Simulation summary

Compound; System; Theory; Remark; d_min(Ru-Ru) in the cluster [Å]; d_min to surface Si [Å]; net spin magnetisation of the cluster by Hirshfeld partitioning [μB]; E_adh (vs. isolated cluster at its as-adsorbed geometry, positive if bound) [eV]
3-atom Ru cluster on the clean buckled-dimer Si(100)-p(2×2) surface; putative ground state, reactive adsorption included; r2SCAN+rVV10; "an atom lies within the surface; it reacts with the surface, and a lower structure may well be missing"; 2.93; 2.30; 0.0; 16.45